First-principles data

## α-cristobalite SiO2(101) with 4.9 single silanols per nm², C atom (in a molecule with no bond to the surface; bonded to H and 2 C) of intact adsorbed 2,2,6,6-tetramethyl-3,5-heptanedione (enol), coverage 0.61 per nm²
r²SCAN ΔSCF on r²SCAN+rVV10 geometries results
remark: its lab check passed, but had no case like this
C 1s core-level binding energy (CLBE, from the surface's pre-adsorption vacuum level, aligned to one measured peak): 290.20 eV